[BLYP] RbNaTa2O6 (space group P4/mmm), neutral O vacancy (2-fold site), 30-atom cell (remark: doubtful): net μ_spin per cell = 0.365 μB, maximum spin magnetic moment on a single atom = 0.087 μB